DFT (PBEsol) predicts that vacancy-compensated Y-doped Pca2₁ Hf₀.₅Zr₀.₅O₂, Y on 6.25% of cation sites and vacancies on 1.56% of O sites ((001) film, +3% biaxial strain, Hf₁₅Zr₁₅Y₂O₆₃ SQS cell, homogeneous polarization switching via Pbcm with O crossing the cation planes) (remark: not checked against measurements) has an energy barrier for polarization reversal of 157.3 meV per formula unit, an E_reversed − E_initial (dopants fixed in place) of 4.8 meV per formula unit and a half the switched polarization along c of 71.4 μC cm⁻².
hybrid DFT (HSE06) predicts that Mn on La's site in hexagonal La2O3 (P-3m1) (in its lowest form at each charge) (remark: the supercell may bias an open shell's anisotropy; not checked against measurements) has a ΔE^f (q = +2, EF = Ev, hydrostatic, ΔV/V0 = -1.5%) of 53 meV, a ΔE^f (q = +2, EF = Ev, hydrostatic, ΔV/V0 = +1.5%) of -74 meV, a change in defect formation energy at -2% biaxial strain in the (001) plane for charge state +2, with the Fermi level at the VBM of -306 meV, a change in defect formation energy at +2% biaxial strain in the (001) plane for charge state +2, with the Fermi level at the VBM of 327 meV, a change in defect formation energy at -1% strain under uniaxial stress along [100] for charge state +2, most favorable orientation, Fermi level at the VBM of 38 meV and a change in defect formation energy at +1% strain under uniaxial stress along [100] for charge state +2, most favorable orientation, Fermi level at the VBM of 51 meV.
r2SCAN-D4//ωB97X-D3(BJ) predicts that the gas-phase ion-pair formation e⁻ + MoO(NMe2)2 → Mo(NMe2)2⁺ + O⁻ + e⁻ (remark: not checked against measurements) has a thermochemical threshold at 0 K of 10.99 eV.
PBEsol + Boltzmann transport with a constant mean free path predicts that Hg₁₉Cs₅ (I4/m) (r2SCAN lattice parameters and atomic positions) (remark: the same calculation in r2SCAN missed its lab check) has a low-field ordinary Hall constant at 295 K for a field applied along the a direction (positive if hole-like) of -31.0 ×10⁻¹⁰ m³/C, a low-field ordinary Hall coefficient RH at 295 K for B ∥ c of -18.4 ×10⁻¹⁰ m³/C and an ordinary ⟨RH⟩ (295 K, B → 0, orientation average) of -26.8 ×10⁻¹⁰ m³/C.
PBEsol ΔSCF on r2SCAN+rVV10 geometries gives a surface Y atom (bonded to 5 O; 1.2 Å below the surface's top heavy atom; one of 3 alike) of bixbyite (Ia-3) Y₂O₃ with a hydroxylated (111) face carrying bridging OH at an areal density of 3.1 nm⁻² (remark: its lab check passed, but had no case like this; its calibration, in a metal, may not carry over; less sure for a transition metal in a compound) an Y 3d5/2 BE (vs. E_vac, one-point calibration to experiment) of 159.95 eV.
DFT (r2SCAN) predicts that Sn₈Ba₃Li₄ (C2/m) (r2SCAN-relaxed structure, b < c < a) has a mean Fermi velocity vF of 4.70 ×10⁵ m/s.
PBE0-D3(BJ) on r2SCAN+rVV10 geometries predicts that one H2 molecule in glassy SiO_x at x = 1.5 (Si₄₄O₆₆ structural model) (remark: not checked against measurements; the glass is a bond-switching model) has a median lowest-site insertion energy E_ins (5 cells, free-gas reference, negative = bound) of -0.16 eV.
DFT (r2SCAN) predicts that an O atom (bonded to 2 In, 1 Ga and 1 Zn; 3.59 Å from the defect) at interstitial H (charge -1; as a hydroxyl; nearest metals Ga at 2.5 Å, Ga at 2.7 Å, In at 2.8 Å, Ga at 3.2 Å and Zn at 3.2 Å) in amorphous InGaZnO4 (remark: such values missed their lab check; a learned potential made the glass; it may ionize in a larger cell; metals trap two of the electrons, and in HSE06 such forms are almost never as stable as charge +1; includes a lasting rearrangement of the glass) has an oxygen-17 quadrupolar coupling C_Q of 2.63 MHz and an asymmetry parameter of the nuclear quadrupole interaction of 0.83.
DD-PBE0 predicts that an interstitial O2 molecule in amorphous In-Ga-Zn oxide (In:Ga:Zn = 4:2:3) (at a site beside a void where it rests at charge 0 as a triplet O2 molecule, with O bonded to no metal, and O bonded to In at 2.58 Å) (remark: a learned potential made the glass; not checked against measurements, and a related check on crystals missed; one site in one model) has a defect correlation energy U_eff of 0.21 eV.
RPBE//rev-vdW-DF2 gives the reaction NbBr3* → NbBr2* + Br* on Si-terminated NbSi2(10-12) (remark: the surface itself rearranges) a transition-state energy relative to the adsorbed reactant of 0.31 eV.
LAK on r2SCAN geometries predicts that a Ga atom (bonded to 4 O; 3.20 Å from the defect) at interstitial H (charge -1; as a hydroxyl; nearest metals Ga at 2.3 Å, Zn at 2.4 Å, Zn at 2.7 Å, Zn at 2.8 Å and In at 3.0 Å) in a-In–Ga–Zn–O with cation ratio In:Ga:Zn = 1:3:6 (remark: such values missed their lab check; a learned potential made the glass; metals trap two of the electrons, and in HSE06 such forms are almost never as stable as charge +1) has a NQCC C_Q for Ga-71 of 21.7 MHz.
CCSD(T)//ωB97X-D3(BJ) gives the loss of O⁻ from YO(OH) on gas-phase electron attachment to leave neutral Y(OH) (remark: not checked against measurements) a thermochemical threshold at 0 K of 4.57 eV.
DFT (LDA) gives P42/nmc tetragonal HfO₂:N (3.12% of anion sites) with charge-compensating V_O (1.56% of O sites) (in its most stable orientation for a coherent match to the (111) plane of the polar polymorph under 0% biaxial strain, Hf₃₂O₆₁N₂ supercell) (remark: not checked against measurements; the tetragonal cell is distorted, and is tetragonal only on average) a direction-averaged optical permittivity of 5.28.
ωB97M-V/SMD//B3LYP-D4 gives the second intermediate in the aqueous cleavage of the Ga-As bond of Ga(OH)2(H2O)-AsH2 (a cluster model of GaAs) by H2SO4 (3 further explicit waters, etchant at 1 mol/L, its parts already together, a path on which the metal first binds the new group; at this point: with the bond whole and a new group other than water on the metal) a WBI of the Ga–As bond to the leaving group of 0.58, a partial charge on the central Ga from IAO population analysis of 1.15 e and an intrinsic atomic orbital (IAO) charge of the departing arsenic of 0.36 e.
DFT (PBEsol) gives Rh3 cluster adsorbed on clean RuAl(110) (lowest-lying isomer found, unreacted with the support) (remark: the same calculation in r2SCAN+rVV10 missed its lab check) an average adatom–adatom binding energy per atom of the cluster, isolated-adatom reference (positive = attractive) of 0.36 eV, an energy to remove one atom from the cluster as an isolated adatom of 0.73 eV, a per-atom energy with the bulk metal as zero of 0.60 eV and a binding energy per atom relative to free atoms (positive = bound) of 6.07 eV.
PBEsol ΔSCF on r2SCAN+rVV10 geometries gives an O atom (in Cl3H2HfO3Zr; bonded to H and Hf; accepting an H bond from O) of the adsorbed product of the step Hf-O-H* + ZrCl4 → Hf-O-ZrCl3* + HCl (earlier: HfCl4 binds at O-H and loses Cl as HCl, then H2O replaces the grafted group's Cl with OH, releasing HCl (three times)) on α-cristobalite SiO₂(101) surface with 4.9 single silanol groups per nm² (surface coverage 0.61 nm⁻²) (remark: not checked against measurements; the product may have lower forms) an O 1s XPS peak shift in binding energy, referenced to O with 2 bonded H neighbours in H₂O vapour of -1.71 eV.
binary-encounter-Bethe (BEB) theory on Hartree-Fock orbitals with an ωB97M-V threshold gives gaseous InBr3(PMe3) (name: tribromo(trimethylphosphine)indium) (remark: not checked against measurements) an electron-impact total ionization cross section (TICS) at 70 eV of 26.7 Å², an electron-impact total ionization cross section (TICS) at 100 eV of 25.5 Å², an electron-impact total ionization cross section (TICS) at 200 eV of 19.7 Å², an electron-impact total ionization cross section (TICS) at 500 eV of 11.4 Å² and an electron-impact total ionization cross section (TICS) at 1000 eV of 6.90 Å².
transition-state theory on rev-vdW-DF2//r2SCAN+rVV10 gives the reaction Ru(dmbd)(CO)3 → Ru(dmbd)(CO)2* + CO* (Ru(dmbd)(CO)3 = tricarbonyl(2,3-dimethylbutadiene)ruthenium) at a full inhibitor layer of ethanol (bound by EtOH → C2H5O* + ½ H2; 6.7 per nm²) on clean (100) surface of TiN (surface cell area 1.78 nm², p = 10 Pa) (remark: not checked against measurements; an unconfirmed saddle; the product can fall back, so it assumes a further step that takes 1 s; with estimated vibrations) a log10 of the net turnover frequency in s⁻¹ at 150 °C, neglecting competing reactions of -29.5, a log10 of the net turnover frequency in s⁻¹ at 250 °C, neglecting competing reactions of -27.0 and a log10 of the net turnover frequency in s⁻¹ at 350 °C, neglecting competing reactions of -25.3.
scalar-relativistic CCSD(T) predicts that an isolated pair of neutral Ne and Xe atoms (lowest electronic state found, relative to the separate atoms) (remark: the same calculation in r2SCAN missed its lab check on noble gases' repulsion below 80 eV; less sure, as one determinant describes the pair poorly) has an interaction energy ΔE_int at 0.45 Å of 1424.6 eV.
G0W0 from r2SCAN + r2SCAN relaxation energies predicts that Ta_Y in trigonal YOF (remark: spin-orbit coupling matters here, and is left out; less sure for a partly filled d or f shell; the host's gap may be too narrow; not converged with the cell's size; not checked against measurements) has a (2+/+) double donor level above the valence band of 5.00 eV.
r2SCAN+rVV10 predicts that an O atom (bonded to C, and to Hf of the surface) of intact adsorbed benzaldehyde on amorphous HfO₂ with 6.7 OH groups/nm² (surface coverage 0.84 nm⁻²) (remark: one small patch, and a learned potential made the glass) has a bond length d(O-C) of 1.23 Å, an adsorbate–surface O–Hf bond length of 2.36 Å and a vertical position with respect to the top non-H surface atom prior to adsorption of -1.5 Å.
DFT (PBEsol) gives the (401) symmetric tilt boundary about the [010] axis in rutile-phase TiO₂ (remark: not checked against measurements; may depend on the cell's size; a lower structure may exist; the cut leaves faces that lie above the crystal's plain ones; the boundary is a wide layer) a W_sep (work of separation) of 1.22 J m-2.
DFT (r2SCAN) predicts that an O vacancy with added 2 H near the interface of orthorhombic Hf0.5Zr0.5O2(100) on amorphous SiO2 (0.3 Å from interface 1, on the orthorhombic Hf₀.₅Zr₀.₅O₂ side) (remark: one site in one model; the passivant doesn't stay bonded at the defect; not checked against measurements) has a binding energy (positive if bound) relative to 2 free H atoms (Fermi level at the VBM of orthorhombic Hf0.5Zr0.5O2) of 9.02 eV.
HSE06 on r2SCAN+rVV10 geometries gives vacancy-compensated Co-doped Pca2₁ HfO₂, Co on 6.25% of cation sites and vacancies on 3.12% of O sites (zero stress, single Hf₃₀Co₂O₆₂ SQS cell, homogeneous polarization switching with polar and spacer layers interchanged) (remark: not checked against measurements) an energy barrier for polarization reversal of 68.1 meV per formula unit.
r2SCAN+rVV10 predicts that a Pca2_1 Hf₀.₅Zr₀.₅O₂ (101) slab in vacuum (8 cation layers) (polar axis c, Hf and Zr in alternate planes, at -3% biaxial strain, with 1 × (OH⁻ added on the positive face and H⁺ added on the negative face) per 35 Å² cell) (remark: not checked against measurements) has a (d_1,2 − d_bulk)/d_bulk for cation planes numbered from the +P face of -7.8 %, a (d_2,3 − d_bulk)/d_bulk for cation planes numbered from the +P face of -1.2 %, a (d_3,4 − d_bulk)/d_bulk for cation planes numbered from the +P face of 0.1 %, a (d_4,5 − d_bulk)/d_bulk for cation planes numbered from the +P face of 0.0 %, a (d_5,6 − d_bulk)/d_bulk for cation planes numbered from the +P face of -1.4 % and a (d_6,7 − d_bulk)/d_bulk for cation planes numbered from the +P face of 3.9 %.
binary-encounter-Bethe (BEB) theory on Hartree-Fock orbitals with an ωB97M-V threshold predicts that gaseous ZnBr2 (name: zinc dibromide) (remark: not checked against measurements) has an electron-impact total ionization cross section (TICS) at 12 eV of 0.362 Å², an electron-impact total ionization cross section (TICS) at 15 eV of 2.21 Å², an electron-impact total ionization cross section (TICS) at 20 eV of 4.92 Å², an electron-impact total ionization cross section (TICS) at 30 eV of 8.01 Å², an electron-impact total ionization cross section (TICS) at 50 eV of 10.2 Å² and an electron-impact total ionization cross section (TICS) at 70 eV of 10.5 Å².
DFT (LDA) gives wurtzite AlN with Zn on 12.5% of the cation sites and compensating vacancies on 4.17% of the N sites (fully relaxed, one Al₄₂Zn₆N₄₆ SQS, uniform switching through the layered hexagonal (P6_3/mmc) structure) a half the switched polarization along c of 124.8 μC cm⁻².
r2SCAN-D4//ωB97X-D3(BJ) gives the appearance of Cl⁺ from gaseous CaCl₂ under electron impact (co-products: CaCl + 2 e⁻) (remark: not checked against measurements) a thermochemical threshold at 0 K of 18.01 eV.
LAK ΔSCF on r2SCAN geometries gives an O atom (neighbours Ga at 1.83 Å (which has 4 O), In at 2.03 Å (5 O), In at 2.15 Å (6 O)) in amorphous In-Ga-Zn oxide (In:Ga:Zn = 5:1:3) (defect-free, quenched sample 3) (remark: not checked against measurements; a learned potential made the glass) an O 1s core-level binding energy shift relative to the O average in the defect-free film of -0.15 eV.
PBE0-D3(BJ) predicts that the gas-phase reaction Zr(NMe2)4(C2H4) → Zr(NMe2)4 + C2H4 (remark: not checked against measurements; a ligand is only loosely held) has a DH_298 (bond dissociation enthalpy) of 13.5 kJ/mol and an entropy of reaction, ΔS_rxn (T = 298 K, P = 1 bar) of 124 J/(mol K).
LC-ωPBE-D3(BJ)/SMD//B3LYP-D4 with no outer waters gives the aqueous conversion of [Si(C2H3O2)(OH)4]⁻ (trigonal bipyramidal, singlet, ligand bound by 1 carboxyl O) to [SiO(C2H3O2)(OH)2]⁻ (tetrahedral, singlet, ligand bound by 1 carboxyl O) (balanced by liquid water; ligand, in any protonation state: acetate) (remark: not checked against measurements) a change in standard Gibbs free energy at 25 °C of 12.1 kJ/mol.
scalar-relativistic LDA predicts that the isolated neutral Zr–Sb diatomic system (lowest-lying state found, measured from the free-atom dissociation limit) (remark: not checked against measurements) has an interaction energy ΔE_int at 2.4 Å of -4.169 eV.